A neutral As antisite on the Al site in AlB2As3 in P3m1 (54-atom host supercell, chemical potentials taken from the elemental phases) was studied in LDA (remark: doubtful: it includes the strain energy of another functional's geometry), where its formation energy E_f equals 1.8 eV.
A neutral Zr antisite on the Ni site (5-fold site) in Zr2PtNi3Si4 in P-4m2 (40-atom host supercell, chemical potentials taken from the elemental phases) was studied in r²SCAN+rVV10 (remark: doubtful: it includes the strain energy of another functional's geometry), where its formation energy E_f equals 4.7 eV.
A neutral Al antisite on the In site (next to 4 As) in In3AlAs3Sb in Pm (32-atom host supercell, chemical potentials taken from the elemental phases) was studied in r2SCAN, where its formation energy E_f equals -0.3 eV.
Within LDA, a neutral In-on-Al antisite (site 4 of 9) in InAl9Sb10 in P1 (40-atom cell, from the pure elements) (remark: doubtful: it includes the strain energy of another functional's geometry) is found to have a formation energy E_f of 0.1 eV.
Within PET-OMat-S (machine-learned potential), a neutral Ar interstitial defect in Y6RuI10 in P-1 (34-atom host supercell, chemical potentials taken from the elemental phases) is found to have a formation energy E_f of 1.0 eV.
A neutral Si antisite on the Ge site in GeSi5 in P2/c (Ge-rich limit, 48-atom supercell) was studied in BEEF-vdW (remark: doubtful: it includes the strain energy of another functional's geometry), where its formation energy E_f equals -0.1 eV.
A neutral Ca antisite on the Zr site in CaZrIr2 in P4/mmm (32-atom host supercell, chemical potentials taken from the elemental phases) was studied in HSE06 (remark: doubtful: it includes the strain energy of another functional's geometry), where its formation energy E_f equals 2.6 eV.
Within HSE06, a neutral Ge antisite on the Ag site in AgCuHgGeTe4 in I-4 (32-atom host supercell, chemical potentials taken from the elemental phases) (remark: doubtful: it includes the strain energy of another functional's geometry) is found to have a formation energy E_f of 1.8 eV.